DFT results

| Formula | Space group | System | Theory | Remark | Highest Γ-point phonon frequency [1/cm] |
|---|---|---|---|---|---|
| GaCu$_2$ScO$_4$ | No. 164 | - | PBEsol | without LO-TO splitting | 744 |
| ZnIrBa$_2$N | No. 123 | ε_[110] = -1%, uniaxial | r2SCAN | without LO-TO splitting | 790 |
| Ga$_4$PtIr$_3$ | No. 123 | - | PET-OMat-S (machine-learned potential) | without LO-TO splitting | 246 |
| Lu$_2$TeS | No. 160 | using the Sc$_2$TeS cell parameters | PET-MAD-S 1.6 (machine-learned potential) | without LO-TO splitting | 337 |
| Si2Ge3C | Imm2 | +0.75% shear strain between [010] and [100] | PBEsol | without LO-TO splitting | 644 |
| ZnHgCd$_2$S$_4$ | No. 160 | ε_[1$\bar{1}$00] = +2%, uniaxial | PET-OMat-S (machine-learned potential) | without LO-TO splitting | 302 |
| NiPtO$_4$ | No. 10 | - | HSE06+D3(BJ) | without LO-TO splitting | 659 |
| Al$_4$AsSb$_3$ | No. 156 | - | PET-OMat-S (machine-learned potential) | without LO-TO splitting | 344 |
| InAuSb$_2$ | No. 123 | - | PBEsol | without LO-TO splitting | 118 |
| Pt$_2$Ru | No. 164 | - | PBEsol | without LO-TO splitting | 212 |
| Al$_4$CoAg$_3$ | No. 123 | - | r2SCAN | without LO-TO splitting | 375 |
| AlGaCaS$_4$ | No. 125 | using the SrGaAlS$_4$ cell parameters | CAM-B3LYP | without LO-TO splitting | 500 |